When N on B's site next to interstitial H in h-BN in P63/mmc (at the measured lattice, charge -2, spin 1/2, about C1 symmetry, nucleus: N with 3 B at 1.43 to 1.47 Å, 3.06 Å from the atom with the most spin) is calculated with DD-PBE0 on HSE06 geometries, the ¹⁴N isotropic hyperfine coupling constant is 5.07 MHz, the dipolar hyperfine coupling T of ¹⁴N (A∥ = A_iso + 2T) is 0.84 MHz and the spin density integrated over the atom's Voronoi cell is 0.011 electrons. When Pd_Al in w-AlN (charge +2, spin 1/2, about Cs symmetry, nucleus: N with 3 Al at 1.96 Å and 1 Pd at 2.00 Å, 2.0 Å from the atom with the most spin) is calculated with DD-PBE0 on HSE06 geometries, the ¹⁴N isotropic hyperfine coupling constant is 1.07 MHz, the dipolar hyperfine coupling T of ¹⁴N (A∥ = A_iso + 2T) is 2.23 MHz, the C_Q(¹⁴N) is 5.48 MHz and the spin density integrated over the atom's Voronoi cell is 0.003 electrons. We ran DD-PBE0 on HSE06 geometries on Ca on Ga's site next to Sc on Ga's site in wurtzite GaN in P63mc (charge +1, spin 1, about Cs symmetry, nucleus: N with 4 Ga at 1.93 to 1.96 Å, 2.89 Å from the atom with the most spin, mean of 2 alike) and found that its ¹⁴N isotropic hyperfine coupling constant is 1.68 MHz, its dipolar hyperfine coupling T of ¹⁴N (A∥ = A_iso + 2T) is 2.03 MHz, its C_Q(¹⁴N) is 0.37 MHz and its spin density integrated over the atom's Voronoi cell is 0.073 electrons.